First-principles data

When the (010) surface of Na2Bi2S3Te (Cm) (4.2 Å film) is calculated with PET-MAD-S 1.6 (machine-learned potential), the specific surface energy is 0.26 J/m2.
When the (11-20) surface of InGaAs2 (P3m1) (8.3 Å film) is calculated with DFT-LDA (remark: doubtful: it includes the strain energy of another functional's geometry), the specific surface energy is 0.58 J/m2.
When a (110) slab of tetragonal CuNiTi (I4mm) (6.5 Å film) is calculated with SevenNet-l3i5 (machine-learned potential), the specific surface energy is 1.45 J/m2.
We ran DFT (PBE) on a (112̄0) slab of hexagonal Al₂CuN₄Si (P6̄m2) (6.3 Å film) (remark: doubtful: it includes the strain energy of another functional's geometry) and found that its specific surface energy is 1.53 J/m2.
We ran Stillinger-Weber (force field) on a (112̄0) slab of rhombohedral ordered Cd₀.₄Hg₀.₂Zn₀.₄S (R3m) (8.1 Å film) and found that its specific surface energy is 0.92 J/m2.
We ran SevenNet-l3i5 (machine-learned potential) on a (110) slab of cubic PtSiV (F4̄3m) (4.1 Å film) and found that its specific surface energy is 1.52 J/m2.
We ran MACE-MPA-0 (machine-learned potential) on a (112̄0) slab of rhombohedral scandium sesquioxide (R3̄) (10.7 Å film) and found that its specific surface energy is 1.33 J/m2.
We ran DFT (PBEsol) on a (001) slab of niningerite (magnesium monosulfide) (12.9 Å film) and found that its specific surface energy is 0.50 J/m2.
When a (112̄0) slab of rhombohedral AsBrZn₂ (R3m) (8.1 Å film) is calculated with PBE+D3 (remark: doubtful: it includes the strain energy of another functional's geometry), the specific surface energy is 0.35 J/m2.
When the (100) surface of In2GaSb3 (I-4m2) (6.8 Å film) is calculated with PET-OMat-S+D3(BJ) (machine-learned potential), the specific surface energy is 0.58 J/m2.
When a (112̄0) slab of trigonal ordered Ga₀.₅Al₀.₅P (P3m1) (9.6 Å film) is calculated with PET-OMAD-S+D3(BJ) (machine-learned potential), the specific surface energy is 1.16 J/m2.
When a (110) slab of B2 AlNi (22.5 Å film) is calculated with r2SCAN meta-GGA (remark: doubtful: it includes the strain energy of another functional's geometry), the specific surface energy is 1.77 J/m2.
When a (100) slab of tetragonal ordered Al₀.₅Ga₀.₅N (P4̄m2) (7.9 Å film) is calculated with r2SCAN meta-GGA, the specific surface energy is 2.27 J/m2.
We ran DFT (PBE) on a (010) slab of monoclinic Sb₂SeTe₂ (Cm) (6.3 Å film) and found that its specific surface energy is 0.34 J/m2.
We ran DFT (PBE) on a (001) slab of monoclinic Fe₂NiPt₃ (P2/m) (13.2 Å film) and found that its specific surface energy is 1.79 J/m2.
When the (110) surface of TlBi (F-43m) (12.4 Å film) is calculated with DFT (PBE), the specific surface energy is 0.20 J/m2.